Calculated properties

Task: estimate the r²SCAN+rVV10 result for Cs2NiMnS4 (space group Fddd).
Answer: magnetization M 0.00 μB/atom

Q: What does r²SCAN give for Sc8RhGa3 (space group P63mc)?
A: The magnetization M is 0.00 μB/atom.

Task: estimate the r²SCAN result for Ti3Zn (space group Pm-3n).
Answer: magnetization M 0.00 μB/atom

Task: estimate the r²SCAN+rVV10 result for CuZrTe2 (space group P21/m).
Answer: magnetization M 0.00 μB/atom

Q: What does r²SCAN+U give for MnPtSnO6 (space group P42nm)?
A: The magnetization M is 0.00 μB/atom.

Task: estimate the r²SCAN+rVV10 result for LiUSb2S6 (space group P21/c).
Answer: magnetization M 0.00 μB/atom

Q: What does r²SCAN give for Cs2CuF8 (space group C2/m)?
A: The magnetization M is 0.09 μB/atom.

Q: What does r²SCAN give for HfTiZn17 (space group R3m)?
A: The magnetization M is 0.00 μB/atom.

Task: estimate the r²SCAN+rVV10 result for CsLaCuCl6 (space group C2).
Answer: magnetization M 0.00 μB/atom

Q: What does r²SCAN give for CoIrCuGe (space group F-43m)?
A: The magnetization M is 0.00 μB/atom.

Q: What does r²SCAN give for NbCoRh (space group Cmcm)?
A: The magnetization M is 0.00 μB/atom.

Task: estimate the r²SCAN+U result for GaCrWO6 (space group P42nm).
Answer: magnetization M 0.00 μB/atom

Task: estimate the r²SCAN+rVV10 result for Ba2MnAlS5 (space group Cmc21).
Answer: magnetization M 0.00 μB/atom

Task: estimate the r²SCAN result for LaMnGa3 (space group I-4m2).
Answer: magnetization M 0.79 μB/atom

Q: What does r²SCAN+rVV10 give for BaPb2MnSe4 (space group Cmcm)?
A: The magnetization M is 0.00 μB/atom.

Q: What does r²SCAN+rVV10 give for TlCu2SnCl8 (space group P-1)?
A: The magnetization M is 0.00 μB/atom.

Q: What does r²SCAN+U give for Ba2CaMnV2F14 (space group C2/c)?
A: The magnetization M is 0.00 μB/atom.

Task: estimate the r²SCAN result for Y2V4Al3N3 (space group C2/c).
Answer: magnetization M 0.00 μB/atom

Task: estimate the r²SCAN+rVV10 result for LiBa2NpS6 (space group C2/m).
Answer: magnetization M 0.00 μB/atom

Task: estimate the r²SCAN+rVV10 result for Cs4Pa3USe12 (space group Im-3m).
Answer: magnetization M 0.00 μB/atom

Q: What does r²SCAN+U give for ordered Rb0.5Na3.5CoO3 (space group C2/m)?
A: The magnetization M is 0.00 μB/atom.

Q: What does r²SCAN give for Y3Mn2Co7 (space group R-3m)?
A: The magnetization M is 1.28 μB/atom.

Q: What does r²SCAN give for Fr2RuO2F4 (space group C2/m)?
A: The magnetization M is 0.00 μB/atom.

Q: What does r²SCAN+U give for Ba3Cr2NpO9 (space group P-3m1)?
A: The magnetization M is 0.00 μB/atom.

Task: estimate the r²SCAN+rVV10 result for CsEu2I5 (space group P21/c).
Answer: magnetization M 1.75 μB/atom

Q: What does r²SCAN give for La2CoAl4Ge2 (space group I4/mmm)?
A: The magnetization M is 0.10 μB/atom.

Task: estimate the r²SCAN+U+rVV10 result for Cs2FeI4 (space group P21/m).
Answer: magnetization M 0.00 μB/atom

Q: What does r²SCAN+U+rVV10 give for MnTcCl6 (space group C2)?
A: The magnetization M is 0.00 μB/atom.

Task: estimate the r²SCAN+rVV10 result for Pb2CuUSe5 (space group Cmc21).
Answer: magnetization M 0.00 μB/atom

Task: estimate the r²SCAN result for Sr4InSi (space group C2/c).
Answer: magnetization M 0.03 μB/atom

Q: What does r²SCAN+U give for SrUF6 (space group Fm-3m)?
A: The magnetization M is 0.25 μB/atom.

Q: What does r²SCAN+U give for Mg2SnVO6 (space group P1)?
A: The magnetization M is 0.10 μB/atom.